Simulation summary

barium magnesium oxide Ba3MgO4 (P6_3/mmc, hexagonal) by r2SCAN meta-GGA => electron effective mass 0.30 electron masses
magnesium tin nitride (I-42d, tetragonal) by DFT-LDA => electron effective mass 0.15 electron masses
barium platinum oxide Ba3PtO4 (I4/mmm, tetragonal) by SOGGA11 (remark: doubtful) => electron effective mass 0.81 electron masses
CdZrGeO5 (C2/c, monoclinic) by DFT-LDA => electron effective mass 0.43 electron masses
ordered In0.25Ga0.75SbSe (Cm, monoclinic) by r²SCAN+D3(BJ) => electron effective mass 0.25 electron masses
ordered Mg0.2Cd0.4Zn0.4Te (R3m, rhombohedral) by r2SCAN meta-GGA => electron effective mass 0.12 electron masses
AgZn2GaTe4 (I-42m) by optPBE-vdW => electron effective mass 0.05 electron masses
ordered Al0.5Ga1.5Se3 (Cm, monoclinic) by r2SCAN meta-GGA (remark: doubtful) => electron effective mass 0.24 electron masses
potassium scandium bismuth telluride K2ScBiTe4 (P2/m, monoclinic) by DFT-LDA (remark: doubtful) => electron effective mass 0.77 electron masses
BaO4I2 (Ccce, orthorhombic) by SOGGA (remark: doubtful) => electron effective mass 1.25 electron masses
barium strontium cadmium phosphide BaSrCdP2 (Cmc2_1, orthorhombic) by GGA-PBEsol (remark: doubtful) => electron effective mass 0.19 electron masses
ordered Mg0.2Zn0.8Se0.2Te0.8 (Imm2, orthorhombic) by DFT-LDA => electron effective mass 0.10 electron masses
cesium cadmium bismuth chloride CsCdBiCl6 (P312, trigonal) by AM05 => electron effective mass 1.24 electron masses
AgAuAl2Se4 (I-4) by HISS => electron effective mass 0.16 electron masses
lithium scandium telluride LiScTe2 (P-3m1, trigonal) by WC => electron effective mass 0.55 electron masses
BeAlSiPN2 (Cc, monoclinic) by r2SCAN meta-GGA => electron effective mass 0.56 electron masses